Simulation summary

We ran r2SCAN+rVV10 on MgCp2 adsorbed on α-cristobalite SiO2(101) with 4.9 F per nm² (coverage 0.61 per nm², intact) and found that its deformation energy of the surface is 0.02 eV, its deformation energy of the adsorbate is 0.01 eV, its interaction energy of the deformed adsorbate and surface is -0.49 eV and its nonlocal dispersion term of the adsorption energy is -0.33 eV.

We ran r2SCAN+rVV10 on CO adsorbed on fluorinated monoclinic ZrO2(001), with 7.5 bridging F per nm² (coverage 0.93 per nm², intact) and found that its deformation energy of the surface is 0.07 eV, its deformation energy of the adsorbate is 0.00 eV, its interaction energy of the deformed adsorbate and surface is -0.64 eV, its nonlocal dispersion term of the adsorption energy is -0.13 eV, its zero-point energy change on adsorption is 0.05 eV and its highest harmonic wavenumber of the adsorbate is 2242 cm-1.

We ran r2SCAN+rVV10 on CO on an otherwise clean Ni(100) surface (1.04 intact molecules per nm²) and found that its deformation energy of the surface is 0.04 eV, its deformation energy of the adsorbate is 0.26 eV, its interaction energy of the deformed adsorbate and surface is -2.45 eV, its nonlocal dispersion term of the adsorption energy is -0.17 eV, its zero-point energy change on adsorption is 0.03 eV and its highest harmonic wavenumber of the adsorbate is 1672 cm-1.

We ran r2SCAN+rVV10 on trisilylamine (TSA) on the bare aluminum (111) surface (0.91 intact molecules per nm²) and found that its deformation energy of the surface is -0.01 eV, its deformation energy of the adsorbate is 0.04 eV, its interaction energy of the deformed adsorbate and surface is -0.52 eV and its nonlocal dispersion term of the adsorption energy is -0.33 eV.

When the N adatom on Co(0001) with 1 ML of fcc-site H (1.19/nm² coverage) is calculated with r2SCAN+rVV10 (remark: at best metastable, as a reacted form is lower in r2SCAN+rVV10), the deformation energy of the surface is 0.99 eV, the interaction energy of the deformed adsorbate and surface is -4.42 eV, the nonlocal dispersion term of the adsorption energy is -0.13 eV, the zero-point energy change on adsorption is 0.10 eV and the highest harmonic wavenumber of the adsorbate is 661 cm-1.

When WCl5 adsorbed on a bare AlN(10-10) slab (1.08 intact molecules per nm²) is calculated with r2SCAN+rVV10 (remark: at best metastable, as a reacted form is lower in r2SCAN+rVV10), the deformation energy of the surface is 2.75 eV, the deformation energy of the adsorbate is 5.39 eV, the interaction energy of the deformed adsorbate and surface is -13.87 eV, the nonlocal dispersion term of the adsorption energy is -0.71 eV, the zero-point energy change on adsorption is 0.04 eV and the highest harmonic wavenumber of the adsorbate is 481 cm-1.

We ran r2SCAN+rVV10 on Si(OEt)4 adsorbed on bare Pd(111) (0.95 intact molecules per nm²) and found that its deformation energy of the surface is 0.02 eV, its deformation energy of the adsorbate is 0.18 eV, its interaction energy of the deformed adsorbate and surface is -1.91 eV and its nonlocal dispersion term of the adsorption energy is -0.99 eV.

When iPrOH adsorbed on chlorinated rutile TiO2(110), with 2.6 terminal Cl and 2.6 bridging Cl per nm² (0.87 intact molecules per nm²) is calculated with r2SCAN+rVV10, the deformation energy of the surface is 0.44 eV, the deformation energy of the adsorbate is 0.11 eV, the interaction energy of the deformed adsorbate and surface is -2.20 eV and the nonlocal dispersion term of the adsorption energy is -0.44 eV.